DFT results

amorphous 1:1:2 indium-gallium-zinc oxide, O atom (neighbours Ga at 1.85 Å (which has 3 O), Zn at 2.00 Å (4 O), In at 2.26 Å (6 O); 2.75 Å from the defect) at an O vacancy (charge +1; the missing O was bonded to 1 In, 1 Ga and 2 Zn; nearest metals Ga at 1.7 Å, Zn at 2.2 Å, In at 2.4 Å, Zn at 2.9 Å and Ga at 3.2 Å) | HSE06 on r2SCAN geometries (remark: not checked against measurements; a learned potential made the glass; this form is never the stable one in HSE06) | oxygen-17 isotropic hyperfine coupling (HFC) -40.4 MHz | smallest-magnitude ¹⁷O A-tensor principal component -29.1 MHz | ¹⁷O HFC tensor principal value of intermediate magnitude -29.5 MHz | ¹⁷O hyperfine coupling Azz (largest-magnitude principal value) -62.5 MHz
amorphous InGaZnO4 of low density (5.24 g/cm³), O atom (neighbours Ga at 1.82 Å (which has 4 O), Ga at 1.87 Å (3 O), In at 2.24 Å (6 O); 3.09 Å from the defect) at an O vacancy (charge +1; the missing O was bonded to 2 Ga and 1 Zn; nearest metals Zn at 1.8 Å, Ga at 1.8 Å, Ga at 2.8 Å, Ga at 3.7 Å and In at 3.9 Å) | HSE06 on r2SCAN geometries (remark: not checked against measurements; a learned potential made the glass; this form is never the stable one in HSE06) | oxygen-17 isotropic hyperfine coupling (HFC) -48.5 MHz | smallest-magnitude ¹⁷O A-tensor principal component -36.9 MHz | ¹⁷O HFC tensor principal value of intermediate magnitude -37.7 MHz | ¹⁷O hyperfine coupling Azz (largest-magnitude principal value) -71.0 MHz
a-GaZnO (Ga:Zn = 1:1), O atom (neighbours Ga at 1.89 Å (which has 3 O), Zn at 1.99 Å (4 O), Zn at 1.99 Å (4 O), Zn at 2.11 Å (4 O); 3.16 Å from the defect) at an O vacancy holding one H (charge 0; as H on metal; the missing O was bonded to 2 Ga and 1 Zn; nearest metals Ga at 1.9 Å, Ga at 1.9 Å, Zn at 2.0 Å, Ga at 3.6 Å and Ga at 3.6 Å) | LAK on r2SCAN geometries (remark: not checked against measurements; a learned potential made the glass; it may ionize in a larger cell; this form is never the stable one in HSE06) | oxygen-17 isotropic hyperfine coupling (HFC) -79.1 MHz | smallest-magnitude ¹⁷O A-tensor principal component -70.6 MHz | ¹⁷O HFC tensor principal value of intermediate magnitude -70.7 MHz | ¹⁷O hyperfine coupling Azz (largest-magnitude principal value) -96.1 MHz
amorphous Ga2O3 (a-Ga2O3), O atom (neighbours Ga at 1.84 Å (which has 5 O), Ga at 1.87 Å (5 O), Ga at 1.90 Å (3 O); 3.86 Å from the defect) at an O vacancy holding one H (charge 0; as H on metal; the missing O was bonded to 3 Ga; nearest metals Ga at 1.8 Å, Ga at 2.0 Å, Ga at 2.2 Å, Ga at 3.2 Å and Ga at 3.3 Å) | r2SCAN (remark: not checked against measurements; a learned potential made the glass; this form is never the stable one in HSE06) | oxygen-17 isotropic hyperfine coupling (HFC) -53.3 MHz | smallest-magnitude ¹⁷O A-tensor principal component -44.8 MHz | ¹⁷O HFC tensor principal value of intermediate magnitude -44.9 MHz | ¹⁷O hyperfine coupling Azz (largest-magnitude principal value) -70.3 MHz
a-GaZnO (Ga:Zn = 2:1), O atom (neighbours Ga at 1.88 Å (which has 3 O), Ga at 1.89 Å (4 O), Zn at 2.09 Å (4 O); 3.22 Å from the defect) at an O vacancy (charge +1; the missing O was bonded to 2 Ga and 1 Zn; nearest metals Ga at 1.9 Å, Zn at 2.3 Å, Ga at 2.4 Å, Ga at 2.9 Å and Ga at 3.3 Å) | r2SCAN (remark: not checked against measurements; a learned potential made the glass; this form is never the stable one in HSE06) | oxygen-17 isotropic hyperfine coupling (HFC) -29.6 MHz | smallest-magnitude ¹⁷O A-tensor principal component -18.8 MHz | ¹⁷O HFC tensor principal value of intermediate magnitude -19.2 MHz | ¹⁷O hyperfine coupling Azz (largest-magnitude principal value) -50.9 MHz